DFT (r2SCAN) predicts that Li on the Ga site complexed with a H interstitial in monoclinic gallium oxide (charge -1, at a 4-fold site of Ga, Cs symmetry, atom: the defect's Li, with 4 O and 1 H as neighbours) has a largest principal self-force constant with all other atoms frozen of 10.3 eV/Å², a middle eigenvalue of the on-site force-constant matrix with all other atoms held fixed of 7.11 eV/Å² and a smallest eigenvalue of the on-site force-constant matrix with all other atoms held fixed of 3.80 eV/Å².

DFT (r2SCAN) gives N on the O site complexed with a H interstitial in magnesium oxide (charge 0, C3v symmetry, atom: the defect's H, with 1 N and 3 Mg as neighbours) a largest principal self-force constant with all other atoms frozen of 41.6 eV/Å², a middle eigenvalue of the on-site force-constant matrix with all other atoms held fixed of 5.09 eV/Å², a smallest eigenvalue of the on-site force-constant matrix with all other atoms held fixed of 5.05 eV/Å² and a H − D isotopic difference in harmonic zero-point vibrational energy (ZPVE) of 100 meV.

DFT (r2SCAN) predicts that a native O interstitial complexed with a native O interstitial in alpha-quartz silica (space group P3221, trigonal) (charge 0, C1 symmetry, atom: the other of the defect's two O, with 1 O as neighbours) has a largest principal self-force constant with all other atoms frozen of 77.1 eV/Å², a middle eigenvalue of the on-site force-constant matrix with all other atoms held fixed of 5.76 eV/Å² and a smallest eigenvalue of the on-site force-constant matrix with all other atoms held fixed of 2.58 eV/Å².

DFT (r2SCAN) gives F on O's site next to interstitial N in monoclinic HfO2 (space group P21/c) (charge 0, at a 3-fold site of O, C1 symmetry, atom: the defect's N, with 1 O and 3 Hf as neighbours) a largest principal self-force constant with all other atoms frozen of 31.2 eV/Å², a middle eigenvalue of the on-site force-constant matrix with all other atoms held fixed of 19.1 eV/Å² and a smallest eigenvalue of the on-site force-constant matrix with all other atoms held fixed of 11.2 eV/Å².

DFT (r2SCAN) gives Be on the Ga site complexed with a H interstitial in gallium arsenide (charge 0, C3v symmetry, atom: the defect's Be, with 1 H and 3 As as neighbours) a largest principal self-force constant with all other atoms frozen of 9.13 eV/Å², a middle eigenvalue of the on-site force-constant matrix with all other atoms held fixed of 9.09 eV/Å² and a smallest eigenvalue of the on-site force-constant matrix with all other atoms held fixed of 3.32 eV/Å².

DFT (r2SCAN) gives an O interstitial complexed with an O interstitial in 4H-silicon carbide (4H polytype, charge -2, Cs symmetry, atom: the defect's O nearest to Si, with 4 Si as neighbours) a largest principal self-force constant with all other atoms frozen of 30.7 eV/Å², a middle eigenvalue of the on-site force-constant matrix with all other atoms held fixed of 19.2 eV/Å² and a smallest eigenvalue of the on-site force-constant matrix with all other atoms held fixed of 15.1 eV/Å².

DFT (r2SCAN) gives C on the O site complexed with a H interstitial in alpha-alumina (charge -1, C1 symmetry, atom: the defect's H, with 1 C and 1 Al as neighbours) a largest principal self-force constant with all other atoms frozen of 35.6 eV/Å², a middle eigenvalue of the on-site force-constant matrix with all other atoms held fixed of 4.84 eV/Å², a smallest eigenvalue of the on-site force-constant matrix with all other atoms held fixed of 2.53 eV/Å² and a H − D isotopic difference in harmonic zero-point vibrational energy (ZPVE) of 90 meV.

DFT (r2SCAN) predicts that C on the O site complexed with C on the O site in monoclinic zirconia (space group P21/c, monoclinic) (charge -2, at a 4-fold site of O and a 3-fold site of O, C1 symmetry, atom: one of the defect's two C, with 1 C and 4 Zr as neighbours) has a largest principal self-force constant with all other atoms frozen of 26.3 eV/Å², a middle eigenvalue of the on-site force-constant matrix with all other atoms held fixed of 23.3 eV/Å² and a smallest eigenvalue of the on-site force-constant matrix with all other atoms held fixed of 12.9 eV/Å².

DFT (r2SCAN) predicts that a substitutional Au atom complexed with a substitutional B atom in silicon (charge 0, Cs but nearly C3v symmetry, atom: the defect's B, with 3 Si and 1 Au as neighbours) (remark: the ground state's spin is unsure; a nearby empty level may soften the modes too much; another spin is lower in r2SCAN) has a largest principal self-force constant with all other atoms frozen of 13.8 eV/Å², a middle eigenvalue of the on-site force-constant matrix with all other atoms held fixed of 12.1 eV/Å² and a smallest eigenvalue of the on-site force-constant matrix with all other atoms held fixed of 7.03 eV/Å².

DFT (r2SCAN) gives N on Ga's site in wurtzite GaN (space group P63mc) (charge +2, Cs symmetry, atom: the defect's N, with 3 N as neighbours) a largest principal self-force constant with all other atoms frozen of 48.2 eV/Å², a middle eigenvalue of the on-site force-constant matrix with all other atoms held fixed of 32.6 eV/Å² and a smallest eigenvalue of the on-site force-constant matrix with all other atoms held fixed of 14.0 eV/Å².

DFT (r2SCAN) predicts that a F interstitial complexed with a H interstitial in germanium (at the measured lattice, charge 0, C3v symmetry, atom: the defect's F, with 1 Ge as neighbours) (remark: the structure may be metastable in r2SCAN) has a largest principal self-force constant with all other atoms frozen of 12.2 eV/Å², a middle eigenvalue of the on-site force-constant matrix with all other atoms held fixed of 4.04 eV/Å² and a smallest eigenvalue of the on-site force-constant matrix with all other atoms held fixed of 4.01 eV/Å².

DFT (r2SCAN) predicts that interstitial H in wurtzite BeO (space group P63mc) (charge -1, C3v symmetry, atom: the defect's H, with 3 Be as neighbours) has a largest principal self-force constant with all other atoms frozen of 15.4 eV/Å², a middle eigenvalue of the on-site force-constant matrix with all other atoms held fixed of 15.4 eV/Å², a smallest eigenvalue of the on-site force-constant matrix with all other atoms held fixed of 10.1 eV/Å² and a H − D isotopic difference in harmonic zero-point vibrational energy (ZPVE) of 103 meV.

DFT (r2SCAN) predicts that B on the Si site complexed with F on the O site in zircon-type hafnium silicate (charge 0, Cs symmetry, atom: the defect's F, with 2 Hf, 1 B and 2 O as neighbours) has a largest principal self-force constant with all other atoms frozen of 15.3 eV/Å², a middle eigenvalue of the on-site force-constant matrix with all other atoms held fixed of 8.55 eV/Å² and a smallest eigenvalue of the on-site force-constant matrix with all other atoms held fixed of 2.74 eV/Å².

DFT (r2SCAN) gives C on the N site complexed with C on the Si site in β-silicon nitride (charge -1, Cs symmetry, atom: the other of the defect's two C, with 1 C and 2 Si as neighbours) (remark: further local modes may be missing) a largest principal self-force constant with all other atoms frozen of 60.3 eV/Å², a middle eigenvalue of the on-site force-constant matrix with all other atoms held fixed of 35.6 eV/Å² and a smallest eigenvalue of the on-site force-constant matrix with all other atoms held fixed of 10.1 eV/Å².

DFT (r2SCAN) predicts that C on the O site complexed with a H interstitial in ordered Hf0.5Zr0.5O2 (space group Pc, monoclinic) (polar orthorhombic phase, Hf and Zr in alternate (001) planes, charge -3, at a 4-fold site of O, C1 symmetry, atom: the defect's H, with 1 Zr, 2 Hf and 5 O as neighbours) (remark: the structure may be metastable in r2SCAN) has a largest principal self-force constant with all other atoms frozen of 8.37 eV/Å², a middle eigenvalue of the on-site force-constant matrix with all other atoms held fixed of 5.85 eV/Å², a smallest eigenvalue of the on-site force-constant matrix with all other atoms held fixed of 3.91 eV/Å² and a H − D isotopic difference in harmonic zero-point vibrational energy (ZPVE) of 68 meV.

DFT (r2SCAN) gives Li on the Al site complexed with a H interstitial in aluminum nitride (charge 0, Cs but nearly C3v symmetry, atom: the defect's Li, with 1 H, 4 N and 3 Al as neighbours) a largest principal self-force constant with all other atoms frozen of 8.90 eV/Å², a middle eigenvalue of the on-site force-constant matrix with all other atoms held fixed of 5.62 eV/Å² and a smallest eigenvalue of the on-site force-constant matrix with all other atoms held fixed of 4.45 eV/Å².

DFT (r2SCAN) predicts that C on the S site complexed with a H interstitial in 2H-molybdenum disulfide (2H polytype, at the measured lattice, charge -1, C3v symmetry, atom: the defect's H, with 1 C as neighbours) has a largest principal self-force constant with all other atoms frozen of 32.7 eV/Å², a middle eigenvalue of the on-site force-constant matrix with all other atoms held fixed of 2.46 eV/Å², a smallest eigenvalue of the on-site force-constant matrix with all other atoms held fixed of 2.46 eV/Å² and a H − D isotopic difference in harmonic zero-point vibrational energy (ZPVE) of 81 meV.

DFT (r2SCAN) gives Ge on the Y site complexed with N on the O site in C-type yttrium oxide (charge 0, C1 symmetry, atom: the defect's N, with 1 Ge, 3 Y and 2 O as neighbours) (remark: the defect has a further local mode, which wasn't calculated) a largest principal self-force constant with all other atoms frozen of 22.5 eV/Å², a middle eigenvalue of the on-site force-constant matrix with all other atoms held fixed of 8.14 eV/Å² and a smallest eigenvalue of the on-site force-constant matrix with all other atoms held fixed of 7.88 eV/Å².

DFT (r2SCAN) gives Al on the Ga site complexed with Si on the Ga site in IGZO (space group P2/m, monoclinic) (Ga and Zn ordered in rows, charge +1, C1 but nearly Cs symmetry, atom: the defect's Si, with 4 O as neighbours) a largest principal self-force constant with all other atoms frozen of 45.0 eV/Å², a middle eigenvalue of the on-site force-constant matrix with all other atoms held fixed of 41.6 eV/Å² and a smallest eigenvalue of the on-site force-constant matrix with all other atoms held fixed of 30.7 eV/Å².

DFT (r2SCAN) gives a W vacancy complexed with a H interstitial in 2H-tungsten diselenide (space group P63/mmc, hexagonal) (2H polytype, at the measured lattice, charge -1, C2v symmetry, atom: the defect's H, with 2 W as neighbours) (remark: the ground state's spin is unsure; may depend on the cell's size and k-points) a largest principal self-force constant with all other atoms frozen of 6.08 eV/Å², a middle eigenvalue of the on-site force-constant matrix with all other atoms held fixed of 5.82 eV/Å², a smallest eigenvalue of the on-site force-constant matrix with all other atoms held fixed of 2.35 eV/Å² and a H − D isotopic difference in harmonic zero-point vibrational energy (ZPVE) of 60 meV.

DFT (r2SCAN) predicts that C on the N site complexed with a H interstitial in disilicon dinitride oxide (space group Cmc21, orthorhombic) (charge 0, C1 symmetry, atom: the defect's H, with 1 C as neighbours) has a largest principal self-force constant with all other atoms frozen of 30.6 eV/Å², a middle eigenvalue of the on-site force-constant matrix with all other atoms held fixed of 3.78 eV/Å², a smallest eigenvalue of the on-site force-constant matrix with all other atoms held fixed of 3.50 eV/Å² and a H − D isotopic difference in harmonic zero-point vibrational energy (ZPVE) of 86 meV.